Simulation summary

r²SCAN+rVV10 predicts that the etch step (*Si)2(*SiF)Si• + SF4(g) → (*Si)2(*SiF)SiF + SF3(g) (the dangling bond taking F from SF4) on silicon (100) surface in the 2×1 reconstruction with one fluorine atom at each end of every dimer (A_cell = 1.18 nm²) has a Si-F distance at the transition state (a bond that the reaction forms) of 2.05 Å, a F-S distance at the transition state (a bond that the reaction breaks) of 1.96 Å and a lower bound on the transition state's imaginary frequency of 242 cm-1.